Simulation summary

MACE-MPA-0 (machine-learned potential) predicts that Ge3 Si2 Sn1 [P3m1] has an atomic volume of 24.2 Å3/atom.
GGA-PBEsol gives CrFeCoSi [F-43m] (at 5 GPa) a mean density of states in a window of roughly ±0.2 eV centred on EF of 0.900 states/eV per atom, an average vF of 1.650 10⁵ m/s, a spin polarisation of the electronic states near the Fermi level of 18.64 % and a largest single-site spin moment (m_max) of 2.229 μ_B.
PET-MAD-S 1.6 (machine-learned potential) predicts that Al1 Ga2 In3 N6 [P3m1] has an atomic volume of 13.3 Å3/atom.
HSEsol predicts that Mn1 O7 Sb2 Zn1 [C2] has a net spin moment of 0.45 μB per atom.